Computed values

When LaGeN2F (Cmcm) (uniaxial strain ε = -1.6% along [100]) is calculated with GW (G0W0@r2SCAN), the theoretical band-gap energy is 2.87 eV.
When Al2Ga3InN6 (Pmm2) is calculated with r2SCAN+D4+SOC (remark: doubtful: it includes the strain energy of another functional's geometry), the ΔEf is -0.90 eV/atom.
We ran DFT-r2SCAN on M'-type TaYO4 (under biaxial strain of -1.5% in the (010) plane, other dimensions fixed) and found that its E(ε) − E(0) is 8.043 meV per atom and its average of the two in-plane principal stresses (tension taken as positive) is -7.234 GPa.
When IrRuMoO6 (P3m1) (under biaxial strain of +0.5% in the (0001) plane) is calculated with DFT-r2SCAN, the strain component in the direction normal to (0001) is -0.381 %.